{"formula": "O vacancy with added OH near the interface of SiO2 on Si(001) (model 2)", "case": "in the silicon, 0.8 Å away from interface 1", "xc": "HSE", "remark": "one site in one model; a lower structure may be missing; not checked against measurements", "binding energy of OH at the defect relative to a free OH radical (positive if bound), same charge 0 before and after [eV]": 2.82, "energy released on binding a free OH radical, EF at the VBM of Si [eV]": 4.12, "binding energy (positive if bound) relative to a free OH radical, Fermi level at mid-gap of Si [eV]": 3.56, "Eb (>0 bound, free OH radical reference) with EF at the CBM of Si [eV]": 3.00}